HSE06 with spin–orbit coupling run on monoclinic Mg4SrBa3F16 (Cm), hole transport (remark: The holes are so heavy that they may hop rather than move in bands, which the calculation assumes) finished: S (300 K, doping 1e+18 cm⁻³) = 716 μV K⁻¹, S (300 K, doping 1e+19 cm⁻³) = 517 μV K⁻¹, S (300 K, doping 1e+20 cm⁻³) = 318 μV K⁻¹, S (300 K, doping 1e+21 cm⁻³) = 114 μV K⁻¹
r²SCAN and HSE06 run on triclinic MgCuP2O7 (P-1) finished: highest longitudinal-optic (LO) polar mode frequency = 1266 cm⁻¹
r2SCAN run on Li2(OH)I (Pnma) finished: total (electronic + ionic) dielectric constant = 5
HSE06 with spin–orbit coupling run on K2LiVO4 (C2/m), electrons (remark: The electrons are so heavy that they may hop rather than move in bands, which the calculation assumes) finished: S (600 K, doping 1e+18 cm⁻³) = -822 μV K⁻¹, S (600 K, doping 1e+19 cm⁻³) = -623 μV K⁻¹, S (600 K, doping 1e+20 cm⁻³) = -425 μV K⁻¹, S (600 K, doping 1e+21 cm⁻³) = -228 μV K⁻¹